First-principles data

BaAgCuGeTe₄ (P3₁, trigonal) / DFT (r2SCAN) / density 5.68 g/cm3 / energy relative to competing phases 26 meV atom⁻¹ / cohesive energy per atom 3.33 eV/atom
BaB₂C₂ (I4/mcm, tetragonal) / DFT (r2SCAN) / density 4.57 g/cm3 / energy relative to competing phases 34 meV atom⁻¹ / cohesive energy per atom 6.21 eV/atom
ordered InAs₀.₂₅P₀.₇₅ (P6₃mc, hexagonal) / r²SCAN+rVV10 / density 4.98 g/cm3 / energy relative to competing phases 8 meV atom⁻¹ / cohesive energy per atom 3.38 eV/atom
LiCu₂Zn₂Al₇ (P4/mmm, tetragonal) / DFT (r2SCAN) / density 4.26 g/cm3 / energy relative to competing phases 79 meV atom⁻¹ / cohesive energy per atom 3.20 eV/atom / N(E_F) 0.32 per eV per atom
Sr₂MgH₄F₂ (C2/m, monoclinic) / DFT (r2SCAN) / density 3.06 g/cm3 / cohesive energy per atom 3.47 eV/atom
ZrBeSi (P6₃/mmc, hexagonal) / DFT (r2SCAN) / density 4.89 g/cm3 / energy relative to competing phases -106 meV atom⁻¹ / N(E_F) 0.14 per eV per atom [experimental value: density 4.95 g/cm³ (filled NiAs type, X-ray diffraction)]
Nb₉Bi (P4/mmm, tetragonal) / DFT (r2SCAN) / density 9.26 g/cm3 / energy relative to competing phases 75 meV atom⁻¹ / cohesive energy per atom 5.96 eV/atom / N(E_F) 0.93 per eV per atom
Pd₂₅Ge₉ (P-3, trigonal) / DFT (r2SCAN) / density 10.88 g/cm3 / energy relative to competing phases 15 meV atom⁻¹ / cohesive energy per atom 4.48 eV/atom / N(E_F) 0.38 per eV per atom
LiAl2AsSe2 (I-4m2) / r²SCAN+rVV10 / density 3.58 g/cm3 / energy relative to competing phases 18 meV atom⁻¹ / cohesive energy per atom 3.95 eV/atom
CuGaSeS (I2₁2₁2₁, orthorhombic) / DFT (r2SCAN) / density 5.04 g/cm3 / energy relative to competing phases 8 meV atom⁻¹ / cohesive energy per atom 3.69 eV/atom
Ta4CN3 (P-6m2) / DFT (r2SCAN) / density 14.78 g/cm3 / energy relative to competing phases 100 meV atom⁻¹ / cohesive energy per atom 7.78 eV/atom / N(E_F) 0.44 per eV per atom
Mg₄Cu₃AgSb₄ (I-4c2, tetragonal) / r²SCAN+rVV10 / density 6.10 g/cm3 / energy relative to competing phases 55 meV atom⁻¹ / cohesive energy per atom 3.09 eV/atom
Sc₂MoC₂Se (P-3m1, trigonal) / DFT (r2SCAN) / density 5.84 g/cm3 / energy relative to competing phases 70 meV atom⁻¹ / N(E_F) 0.23 per eV per atom
TiVPt4 (Pmmm) / DFT (PBEsol) / density 16.72 g/cm3 / energy relative to competing phases 55 meV atom⁻¹ / N(E_F) 0.67 per eV per atom
germanium ditelluride (I-42d, tetragonal) / r²SCAN+rVV10 / density 5.36 g/cm3 / energy relative to competing phases 25 meV atom⁻¹ / cohesive energy per atom 3.04 eV/atom
ZrTa₂O₇ (I-4m2, tetragonal) / DFT (r2SCAN) / density 6.72 g/cm3 / energy relative to competing phases 16 meV atom⁻¹ / cohesive energy per atom 7.42 eV/atom
Co3SnGe2 (P6/mmm) / DFT (r2SCAN) / density 8.53 g/cm3 / energy relative to competing phases 7 meV atom⁻¹ / cohesive energy per atom 4.26 eV/atom / N(E_F) 0.32 per eV per atom
LaBN₂ (P2₁, monoclinic) / DFT (r2SCAN) / density 5.61 g/cm3 / energy relative to competing phases 44 meV atom⁻¹ / cohesive energy per atom 6.45 eV/atom
Sc₂AlTi₄Ge₂N₁₀ (P-3m1, trigonal) / DFT (r2SCAN) / density 4.97 g/cm3 / energy relative to competing phases 83 meV atom⁻¹ / cohesive energy per atom 5.95 eV/atom / N(E_F) 0.26 per eV per atom
ZnGaAl (P3m1) / DFT (r2SCAN) / density 5.65 g/cm3 / energy relative to competing phases 77 meV atom⁻¹ / cohesive energy per atom 2.56 eV/atom / N(E_F) 0.37 per eV per atom
Cs₂SiICl₃ (Pnma, orthorhombic) / r²SCAN+rVV10 / density 3.35 g/cm3 / energy relative to competing phases 152 meV atom⁻¹ / cohesive energy per atom 3.26 eV/atom
Ba₃Sn₂SbO₉ (P-3m1, trigonal) / DFT (r2SCAN) / density 6.98 g/cm3 / energy relative to competing phases 33 meV atom⁻¹ / cohesive energy per atom 5.08 eV/atom / N(E_F) 0.05 per eV per atom
barium chromate(V) (C2/c, monoclinic) / r²SCAN+U / density 5.24 g/cm3 / energy relative to competing phases -34 meV atom⁻¹ [experimental value: Ba3Cr2O8 (hexagonal, R-3m): density 5.25 g/cm³ (298 K)]
Na₄In₃AlTe₈ (P-4, tetragonal) / r²SCAN+rVV10 / density 4.27 g/cm3 / energy relative to competing phases 19 meV atom⁻¹ / cohesive energy per atom 3.00 eV/atom
Sn3As4 (I-42m) / r²SCAN+rVV10 / density 5.65 g/cm3 / energy relative to competing phases 18 meV atom⁻¹ / cohesive energy per atom 3.30 eV/atom
Ca7Pb6La2Ge6Si3O34 (Pm) / DFT (r2SCAN) / density 5.42 g/cm3 / energy relative to competing phases 12 meV atom⁻¹ / cohesive energy per atom 5.48 eV/atom
TlSr₆Ag₃Te₁₄ (P6₃/mcm, hexagonal) / r²SCAN+rVV10 / density 6.13 g/cm3 / energy relative to competing phases 16 meV atom⁻¹ / cohesive energy per atom 3.49 eV/atom
tetragonal perovskite SrNbO₃ (I4/mcm, tetragonal) / DFT (r2SCAN) / density 5.79 g/cm3 / energy relative to competing phases 1 meV atom⁻¹ / cohesive energy per atom 6.44 eV/atom / N(E_F) 0.25 per eV per atom
Hf₄InGaC₂ (Pmma, orthorhombic) / DFT (r2SCAN) / density 11.31 g/cm3 / energy relative to competing phases 34 meV atom⁻¹ / cohesive energy per atom 6.56 eV/atom / N(E_F) 0.25 per eV per atom
tungsten diarsenide (C2/m, monoclinic) / DFT (r2SCAN) / density 10.86 g/cm3 / energy relative to competing phases 17 meV atom⁻¹ / cohesive energy per atom 4.63 eV/atom / N(E_F) 0.35 per eV per atom
Lu₂Zn₅Hf₅F₃₆ (P-1, triclinic) / PBE0 / density 4.25 g/cm3 / energy relative to competing phases 42 meV atom⁻¹
CaAg (Cmcm) / r²SCAN+rVV10 / density 4.68 g/cm3 / energy relative to competing phases -30 meV atom⁻¹ / cohesive energy per atom 2.97 eV/atom / N(E_F) 0.62 per eV per atom